First-principles data

| compound | space group | method | result |
|---|---|---|---|
| Hf$_{4}$Zn$_{5}$Zr | #123 | r²SCAN | average Bader charge of Hf 1.07 e; average Bader charge of Zr 1.08 e; average Bader charge of Zn -1.07 e |
| EuO$_{4}$Se | #63 | r²SCAN | average Bader charge of Eu 1.75 e; average Bader charge of Se 2.92 e; average Bader charge of O -1.17 e |
| La2LuRhO6 | P21/c | r²SCAN | average Bader charge of La 2.13 e; average Bader charge of Lu 2.13 e; average Bader charge of Rh 1.35 e; average Bader charge of O -1.29 e |
| IrO$_{6}$Sr$_{2}$Zr | #87 | r²SCAN | average Bader charge of Sr 1.63 e; average Bader charge of Zr 2.58 e; average Bader charge of Ir 1.81 e; average Bader charge of O -1.28 e |
| Pd12Cu3In | P4/mmm | r²SCAN | average Bader charge of Pd -0.15 e; average Bader charge of Cu 0.31 e; average Bader charge of In 0.87 e |
| Cl$_{2}$CsCu$_{2}$I | #11 | r²SCAN+rVV10 | average Bader charge of Cs 0.86 e; average Bader charge of Cu 0.47 e; average Bader charge of I -0.37 e; average Bader charge of Cl -0.71 e |
| AgCl$_{5}$GaNa | #15 | r²SCAN+rVV10 | average Bader charge of Na 0.88 e; average Bader charge of Ag 0.61 e; average Bader charge of Ga 1.65 e; average Bader charge of Cl -0.63 e |
| Br$_{6}$IrK$_{3}$ | #14 | r²SCAN+rVV10 | average Bader charge of K 0.84 e; average Bader charge of Ir 0.74 e; average Bader charge of Br -0.55 e |